| formula | symmetry | case | method | remark | result |
|---|---|---|---|---|---|
| zirconium trialuminide | I4/mmm | Alᵢ, Al-Al dumbbell on the Al site, approximately along ⟨001⟩, D0_23 structure | r²SCAN | - | relaxation volume (128-site supercell) 19.5 Å³ |
| o-hafnia | Pca2₁ | Hᵢ, most stable configuration on the diffusion path | HSE06 | a rival form or path lies close; not checked against measurements | relaxation volume (charge +1, Fermi level at the valence band top) 1.8 Å³; relaxation volume (charge +1, Fermi level at the conduction band bottom) 3.2 Å³ |
| Au | Fm-3m | Ag on Au's site next to a vacancy of Au, in the lowest form on its migration path | RPBE | a rival form or path lies close; the same calculation in PBEsol missed its lab check | relaxation volume -7.8 Å³ |
| 4H-SiC | P63mc | Cu on Si's site, in its lowest form at each charge | HSE06 | not checked against measurements | relaxation volume (charge 0) 3.4 Å³; slope of the formation energy with tensile biaxial strain in the (001) plane (charge 0) -89 meV/%; slope of the formation energy with tensile strain under uniaxial stress along [100] (charge 0) -35 meV/% |
| zinc-blende Si₀.₅Ge₀.₅ | - | Se_{Si}, ordered phase of the alloy, minimum-energy defect configuration at each q | r²SCAN | not checked against measurements | relaxation volume (charge +1, Fermi level at the valence band top) 9.8 Å³; relaxation volume (charge +1, Fermi level at the conduction band bottom) 7.0 Å³; slope of the formation energy with tensile biaxial strain in the (001) plane (charge +1, Fermi level at the valence band top) -67 meV/%; slope of the formation energy with tensile strain under uniaxial stress along [110] (charge +1, Fermi level at the valence band top) -32 meV/% |
| aluminum nitride | - | O_{N}–Si_{Al} pair, lowest formation energy configuration for each q | DD-r²SCAN | not checked against measurements | relaxation volume (charge 0) 2.3 Å³; slope of the formation energy with tensile biaxial strain in the (001) plane (charge 0) -51 meV/%; slope of the formation energy with tensile strain under uniaxial stress along [100] (charge 0, minimum over orientations) -50 meV/%; slope of the formation energy with tensile strain under uniaxial stress along [100] (charge 0, maximum over orientations) 46 meV/% |
| titanium disilicide | Cmcm | Fᵢ | r²SCAN | - | relaxation volume (216-site supercell) 16.5 Å³; distance from the defect atom to the nearest Si atom 1.69 Å; Bader charge of the F defect atom -0.98 e |
| TaN | P-62m | O trapped at a vacancy of Ta, the lowest of the inequivalent Ta sites, O next to 3 Ta and 6 N | r²SCAN | rough, from a coarse k-mesh | relaxation volume 2.5 Å³ |
| carbon | Fd-3m | Be_{C}, lowest formation energy configuration for each q | r²SCAN | - | relaxation volume (charge -1, Fermi level at the valence band top) 4.1 Å³; relaxation volume (charge -1, Fermi level at the conduction band bottom) 3.3 Å³; slope of the formation energy with tensile biaxial strain in the (001) plane (charge -1, Fermi level at the valence band top) -207 meV/%; slope of the formation energy with tensile strain under uniaxial stress along [110] (charge -1, Fermi level at the valence band top, minimum over orientations) -127 meV/%; slope of the formation energy with tensile strain under uniaxial stress along [110] (charge -1, Fermi level at the valence band top, maximum over orientations) -77 meV/% |
| bixbyite indium(III) oxide | - | V_{In}–V_{O} pair, lowest formation energy configuration for each q | HSE06 | not checked against measurements | relaxation volume (charge -1, Fermi level at the valence band top) 4.4 Å³; relaxation volume (charge -1, Fermi level at the conduction band bottom) -1.6 Å³; slope of the formation energy with tensile biaxial strain in the (001) plane (charge -1, Fermi level at the valence band top, minimum over orientations) -70 meV/%; slope of the formation energy with tensile biaxial strain in the (001) plane (charge -1, Fermi level at the valence band top, maximum over orientations) -33 meV/%; slope of the formation energy with tensile strain under uniaxial stress along [110] (charge -1, Fermi level at the valence band top, minimum over orientations) -49 meV/%; slope of the formation energy with tensile strain under uniaxial stress along [110] (charge -1, Fermi level at the valence band top, maximum over orientations) 23 meV/% |
| silicon | - | Arᵢ, most stable configuration on the diffusion path | PBEsol | a rival form or path lies close; the same calculation in r2SCAN missed its lab check | relaxation volume (charge 0) 23.3 Å³ |
| β-silicon nitride | P6₃/m | C_{N}–O_{N} pair, lowest formation energy configuration for each q | DD-r²SCAN | the pair may not be bound; not checked against measurements | relaxation volume (charge +1, Fermi level at the valence band top) 2.6 Å³; relaxation volume (charge +1, Fermi level at the conduction band bottom) 4.8 Å³ |
| wurtzite GaN | P63mc | Mo on Ga's site, in its lowest form at each charge | DD-r²SCAN | not checked against measurements | relaxation volume (charge +3, Fermi level at the valence band top) 7.7 Å³; relaxation volume (charge +3, Fermi level at the conduction band bottom) 25.8 Å³; slope of the formation energy with tensile biaxial strain in the (001) plane (charge +3, Fermi level at the valence band top) -266 meV/%; slope of the formation energy with tensile strain under uniaxial stress along [100] (charge +3, Fermi level at the valence band top) -89 meV/% |
| alpha-quartz silica | - | Pdᵢ, most stable configuration on the diffusion path | r²SCAN | a rival form or path lies close; not checked against measurements | relaxation volume (charge +1, Fermi level at the valence band top) 13.5 Å³; relaxation volume (charge +1, Fermi level at the conduction band bottom) 28.4 Å³ |
| tetragonal germania | - | Ti_{Ge}–V_{Ge} pair, most stable configuration on the diffusion path | PBEsol | a rival form or path lies close; not checked against measurements | relaxation volume (charge -4, Fermi level at the valence band top) 14.3 Å³; relaxation volume (charge -4, Fermi level at the conduction band bottom) -18.6 Å³ |
| Cu | Fm-3m | interstitial He, another low site, He next to 6 Cu, 1.79 Å from the nearest ideal Cu site | r²SCAN | rough, from a coarse k-mesh | relaxation volume 10.3 Å³ |